Computed values

Q: What does r2SCAN give for rhombohedral Ni$_{3}$O$_{8}$ (R-3)?
A: The atomic volume is 9.1 Å³ per atom.

Task: estimate the HSE06 result for Sr2SF2 (P-3m1).
Answer: calculated minimum direct band gap 4.60 eV

Experiment gives AcF3 (P-3c1) a density of 7.88 g/cm³ (printed as specific gravity).
Q: What does r2SCAN give for hexagonal AcF$_{3}$ (P6$_{3}$/mmc)?
A: The mass density is 7.78 g/cm3, the formation energy with respect to competing phases is 12 meV/atom and the cohesion energy is 6.11 eV per atom.

Task: estimate the PBEsol result for Nb6AlBi (P4/mmm).
Answer: mass density 8.63 g/cm3, formation energy with respect to competing phases 49 meV/atom and N(E$_{F}$) 0.69 per eV per atom

Q: What does r2SCAN give for rhombohedral TiGaLaSrO$_{6}$ (R3)?
A: The atomic volume is 11.8 Å³ per atom.

Task: estimate the r2SCAN result for rhombohedral Co$_{16}$Nb$_{15}$TiGe$_{12}$Si$_{4}$ (R3m).
Answer: atomic volume 15.0 Å³ per atom

Q: What does r²SCAN+rVV10 give for orthorhombic HoLiGe$_{2}$Te$_{4}$ (Cmmm)?
A: The mass density is 6.33 g/cm3.

Task: estimate the PBEsol result for the (001) surface of Na2PtCuAl4Ge2 (I4/mmm).
Answer: work function 2.28 eV

Task: estimate the r²SCANh result for tetragonal Sn$_{8}$PbZn$_{15}$Si$_{8}$As$_{32}$ (P-4).
Answer: mass density 5.21 g/cm3

Q: What does HSE06 give for orthorhombic Pt$_{3}$BaO$_{6}$ (Cmmm)?
A: The calculated bandgap energy is 0.73 eV.

Task: estimate the r²SCAN+rVV10 result for orthorhombic NaBNH$_{5}$ (Pbca).
Answer: mass density 1.24 g/cm3, formation energy with respect to competing phases 36 meV/atom and cohesion energy 3.41 eV per atom

Task: estimate the r2SCAN result for InNaSi$_{2}$O$_{6}$ clinopyroxene(11-1) surface.
Answer: surface energy 0.94 J/m²

Task: estimate the r2SCAN result for D03 W$_{3}$Ta.
Answer: atomic volume 16.3 Å³ per atom

Q: What does HSE06 give for orthorhombic Cs$_{3}$PS$_{4}$ (Pnma)?
A: The calculated bandgap energy is 4.00 eV.

Q: What does r²SCAN+rVV10 give for rhombohedral Bi$_{7}$Li$_{6}$Te$_{14}$ (R-3)?
A: The mass density is 6.75 g/cm3, the formation energy with respect to competing phases is 24 meV/atom, the cohesion energy is 2.86 eV per atom and the N(E$_{F}$) is 0.36 per eV per atom.

Q: What does r2SCAN give for monoclinic SnCa$_{2}$Se$_{3}$ (C2/c)?
A: The atomic volume is 26.8 Å³ per atom.

Q: What does r2SCAN give for monoclinic Rh$_{3}$CsO$_{6}$(301) surface (C2/m)?
A: The surface energy is 0.87 J/m².

Task: estimate the r2SCAN result for TaWSb (P4/nmm).
Answer: atomic volume 20.6 Å³ per atom

Task: estimate the r²SCAN (on a learned potential's structures, which DFT didn't relax again where its forces were small, with any size correction from that potential's own relaxations) result for pseudowollastonite (CaSiO$_{3}$) (C2/c).
Answer: E$_{m}$ (H_i, lowest-barrier path) 0.26 eV

Task: estimate the r²SCAN+rVV10 result for orthorhombic ordered InSb$_{0.25}$As$_{0.75}$(100) surface (Pmn2$_{1}$).
Answer: surface energy 0.60 J/m²

Task: estimate the HSE06 result for BeCo23O24 (P1) (remark: the magnetic order is undecided).
Answer: maximum local magnetic moment 2.48 μB, net magnetization 0.06 T and energy advantage of parallel spin alignment over the best alternative arrangement -55 meV per magnetic atom

Q: What does r²SCAN+U give for triclinic W$_{12}$Y$_{11}$SiO$_{48}$ (P1)?
A: The incompressibility is 113 GPa.

Q: What does HSE06+D3 give for rhombohedral ordered Ge$_{0.1}$Si$_{0.9}$ (R3m)?
A: The enthalpy of formation is 0.01 eV per atom.

In the lab, AlVMn2 (Fm-3m) shows a saturation moment per atom of 0.485 μB (L21, 5 K).
Task: estimate the r2SCAN result for cubic AlVMn$_{2}$ (Fm-3m).
Answer: net spin moment 1.04 μB/atom